Computed values

HSE06 ΔSCF on r2SCAN+rVV10 geometries predicts that a C atom (bonded to 3 H and C) of intact adsorbed EtI on hydroxylated m-ZrO2(-111) at a bridging OH coverage of 4.5 nm⁻² (adsorbate coverage of 0.75 per nm²) (remark: not checked against measurements) has a core-level C 1s binding-energy shift (relative to C bonded to 3 H and C in gaseous EtI) of -0.80 eV. LC-ωPBE-D3(BJ)/SMD//B3LYP-D4 predicts that the aqueous oxidation of the Si-Si bond of Si(OH)3-SiH2CH3 (a cluster model of carbon-doped silicon) by HO2⁻ (explicit solvation by 3 extra waters, 1 molar etchant, oxidation in more than one elementary step) (remark: this method missed its lab check) has an effective activation Gibbs energy at 25 °C (maximum rise above the lowest preceding minimum, reactants included) of 63.5 kJ/mol and a log10(k_Eyring/s⁻¹) per bond at 25 °C with 1 mol/L etchant of 1.7. ωB97M-V//r2SCAN+rVV10 gives CF2 on the fluorinated (111) surface of bixbyite Y2O3 carrying 9.3 F atoms per nm² (undissociated, 0.52 molecules/nm²) (remark: not checked against measurements; one of several forms of this termination; at best metastable, as a reacted form is lower in r2SCAN+rVV10) an energy of adsorption, negative when adsorption is favorable of -1.72 eV. optB88-vdW//rev-vdW-DF2 predicts that the reaction NiCp(NO)* → Ni(cyclo[CCHCHCHCH])(NO)* + H* on Si-terminated NiSi2(111) precovered with 15.6 Ni per nm² (1.15 nm² surface supercell) (remark: the same calculation in rev-vdW-DF2 missed its lab check on clean surfaces' barriers) has a transition-state energy relative to the adsorbed reactant of 0.74 eV and a TS energy vs. gas-phase reactant of -1.71 eV. HSE gives B on Ga's site next to interstitial F in wurtzite GaN (P63mc) (charge 0, spin 1/2, about Cs symmetry, nucleus: N with 3 Ga at 1.90 to 1.92 Å and 1 F at 2.00 Å, with the most spin) an isotropic part of the nitrogen-14 hyperfine tensor of 35.6 MHz, a ¹⁴N dipolar HFCC A_dip (A∥ = A_iso + 2A_dip) of 40.9 MHz, a quadrupolar coupling constant C_Q for nitrogen-14 of 3.99 MHz, a quadrupolar asymmetry parameter η_Q of 0.08, a Voronoi spin population of the atom of 0.828 electrons and a s-projected spin magnetization within the atom's PAW sphere of 0.023 electrons. r2SCAN on HSE06 geometries gives a vacancy of O next to interstitial H in ZrSiO4 (I41/amd) (charge 0, spin 1/2, about Cs symmetry, nucleus: H with 1 Si at 1.47 Å and 1 Zr at 2.36 Å, part of the defect, 2.81 Å from the atom with the most spin) (remark: this charge is never the stable one) an A_iso(¹H) of -7.08 MHz, an electron–nuclear dipolar coupling A_dip of ¹H (A∥ = A_iso + 2A_dip) of 11.4 MHz and a Voronoi spin population of the atom of 0.140 electrons. PBEsol on HSE06 geometries gives the F_{i}-Te_{Si} complex in diamond cubic elemental silicon (charge 0, spin 1/2, about C3v symmetry, nucleus: Si with 4 Si at 2.35 to 2.36 Å, 3.68 Å from the atom with the most spin, mean of 6 alike) (remark: the cell is far too small for this state; sensitive to the k-mesh) a Voronoi spin population of the atom of 0.011 electrons. r2SCAN-D4//ωB97X-D3(BJ) predicts that the gas-phase metathesis of Mo(CH2CHCH2)4 with SiH3N(CH3)2 yielding Mo(CH2CHCH2)3(N(CH3)2) and SiH3CH2CHCH2 (remark: not checked against measurements; part of the path wasn't followed, so the barrier may be higher) has an enthalpy of the singlet transition state relative to the separated reactants at 298 K of 207.8 kJ/mol. B3LYP-D4/C-PCM gives the transition state of OH⁻-mediated Zn-S bond scission in Zn(OH)(H2O)2-SH (a ZnS cluster model) in aqueous solution (3 further explicit waters, etchant at 1 mol/L, hydrolysis; at this point: Zn-O forms and Zn-S breaks) a d(Zn–S) for the bond to the leaving group of 3.098 angstrom, an imag. freq. (abs. value) of 77 cm^-1, a forming Zn–O bond distance of 2.186 angstrom and a forming bond–leaving group bond angle of 158 deg. LAK on r2SCAN geometries gives a Ga atom (neighbours O at 1.84, 1.86, 1.86 and 1.86 Å; nearest metal Ga at 2.75 Å; 4.21 Å from the defect) at an O vacancy with one H 2.3 Å away (charge 0; as H on metal; the missing O was bonded to 3 Ga; the metals nearest to the vacant site are Ga at 1.6 Å, Ga at 1.7 Å, Ga at 1.9 Å, Zn at 3.2 Å and Ga at 3.3 Å) in amorphous Ga-Zn mixed oxide with a molar Ga-to-Zn ratio of 5:1 (remark: a learned potential made the glass; this form is never the stable one in HSE06) a s-projected atomic spin population (PAW sphere) of 0.003 electrons, a p-orbital spin population in the atom's PAW sphere of 0.003 electrons and a d contribution to the atomic spin moment inside the PAW sphere of 0.000 electrons. optB86b-vdW on r2SCAN geometries gives an Ir_{Nb} center in Nb4N3 (I4/mmm, No. 139) (energetically preferred site among the inequivalent ones) (remark: not checked against measurements) a defect formation energy of dissolved Ir, chemical potentials fixed by bulk Ir and bulk Nb of 3.14 eV. r2SCAN + T-matrix and Boltzmann transport predicts that Pd on Si's site in 4H-SiC (P63mc) (4H polytype, hexagonal (h) Si site, charge +2, no free-carrier scattering, 1e20 defects/cm³, 300 K, relaxation-time approximation) (remark: this method missed its lab check on dopants that give free carriers; the defect's scattering is probably a little low) has a cut-off frequency below which phonon modes account for 50% of the lattice heat conduction of 2.6 THz and a phonon mean free path at 50% cumulative thermal conductivity of 1100 nm.